Q: What does r2SCAN+rVV10 give for Si(OEt)4 adsorbed on bare θ-TaN(0001), ending in Ta (coverage 1.12 per nm², reacted: split into SiC6H15O3 (on Ta) and C2H5O (on Ta), 1 Si-O bond opened) (remark: this method missed its lab check; the surface is metastable, as it has a lower form; other products may be lower)?
A: The reaction energy for chemisorption from the gas, with reaction at the surface (negative = exothermic) is -5.00 eV.

Q: What does ωB97M-V//r2SCAN+rVV10 give for NO on the (101) surface of α-cristobalite SiO$_{2}$ carrying 4.9 Si–CH$_{3}$ groups per nm² (coverage 0.61 per nm², reacted: CH3NO (with CH3 from the surface, on Si)) (remark: not checked against measurements; other products may be lower)?
A: The reaction energy for chemisorption from the gas, with reaction at the surface (negative = exothermic) is -0.61 eV.

Task: estimate the HSE06-D3//r2SCAN+rVV10 result for trisilylamine adsorbed on Ge(100)-(2×1), with one OH and one H on each dimer, and every OH on the same side of the row (coverage 0.78 per nm², reacted: split into Si3NOH9 (with OH from the surface, unbound) and H (on Ge), 1 Si-H bond opened) (remark: not checked against measurements; other products may be lower).
Answer: reaction energy for chemisorption from the gas, with reaction at the surface (negative = exothermic) -1.72 eV

Q: What does HSE06-D3//r2SCAN+rVV10 give for AlMe2(OiPr) adsorbed on bare monoclinic HfO2(001) (coverage 0.95 per nm², reacted: split into AlC4H10O (on Hf and O) and CH3 (on Hf), 1 Al-C bond opened) (remark: not checked against measurements; counts from the monomer, though the vapour can be largely dimers; the surface is metastable, as it has a lower form; other products may be lower)?
A: The reaction energy for chemisorption from the gas, with reaction at the surface (negative = exothermic) is -4.81 eV.

Q: What does RPBE give for Cl2 adsorbed on bare Pd(111) (coverage 0.95 per nm², reacted: split into 2 × Cl (on Pd), 1 Cl-Cl bond opened) (remark: the same calculation in r2SCAN+rVV10 missed its lab check)?
A: The reaction energy for chemisorption from the gas, with reaction at the surface (negative = exothermic) is -2.78 eV.

Q: What does RPBE-D3//r2SCAN+rVV10 give for WCl$_{6}$ on Si(100)-(2×1) bearing an OH–H pair on every dimer in the same-side (non-alternating) arrangement along the row (coverage 0.85 per nm², reacted: WHCl6 (with H from the surface, on Si)) (remark: not checked against measurements; the surface is metastable, as it has a lower form; other products may be lower)?
A: The reaction energy for chemisorption from the gas, with reaction at the surface (negative = exothermic) is -0.69 eV.

Task: estimate the rev-vdW-DF2//r2SCAN+rVV10 result for NF$_{3}$ adsorbed at the hydroxylated (111) facet of bixbyite-structured In$_{2}$O$_{3}$ bearing 3.4 bridging OH groups per nm² (coverage 0.56 per nm², reacted: split into NO (with O from the surface, on O) and 3 × F (on In), 3 F-N bonds opened) (remark: not checked against measurements; other products may be lower).
Answer: reaction energy for chemisorption from the gas, with reaction at the surface (negative = exothermic) -4.91 eV

Task: estimate the ωB97M-V//r2SCAN+rVV10 result for acetic acid adsorbed on bare anatase TiO2(001) (coverage 0.78 per nm², reacted: split into C2H3O2 (on Ti) and H (on O), 1 O-H bond opened) (remark: the real surface's reconstruction is left out; the surface is metastable, as it has a lower form; other products may be lower).
Answer: reaction energy for chemisorption from the gas, with reaction at the surface (negative = exothermic) -2.79 eV

Task: estimate the HSE06-D3//r2SCAN+rVV10 result for CF$_{2}$/GaN(10$\bar{1}$0)-(NH$_{2}$,H) with one NH$_{2}$ on every top Ga and one H on every top N (coverage 1.01 per nm², reacted: CH2NF2 (with NH2 from the surface, on Ga)) (remark: not checked against measurements; other products may be lower).
Answer: reaction energy for chemisorption from the gas, with reaction at the surface (negative = exothermic) -2.27 eV

Task: estimate the RPBE-D3//r2SCAN+rVV10 result for the BCl$_{3}$/monoclinic ZrO$_{2}$(001) adsorption system, bare surface (coverage 0.93 per nm², reacted: split into BCl2 (on O and Zr) and Cl (on Zr), 1 B-Cl bond opened) (remark: not checked against measurements; the surface is metastable, as it has a lower form; other products may be lower).
Answer: reaction energy for chemisorption from the gas, with reaction at the surface (negative = exothermic) -3.34 eV

Q: What does vdW-DF2 give for NH$_{2}$ on bare WC(0001) (W termination) (coverage 1.14 per nm², reacted: split into NH (on W) and H (on W), 1 N-H bond opened) (remark: the same calculation in r2SCAN+rVV10 missed its lab check; other products may be lower)?
A: The reaction energy for chemisorption from the gas, with reaction at the surface (negative = exothermic) is -4.73 eV.

Task: estimate the RPBE-D3//r2SCAN+rVV10 result for the SiH$_{2}$Cl$_{2}$/amorphous Al$_{2}$O$_{3}$ adsorption system with a bare substrate (coverage 0.90 per nm², reacted: split into SiH2Cl (on O) and Cl (on Al), 1 Si-Cl bond opened) (remark: not checked against measurements; one small patch, and a learned potential made the glass; other products may be lower).
Answer: reaction energy for chemisorption from the gas, with reaction at the surface (negative = exothermic) -2.23 eV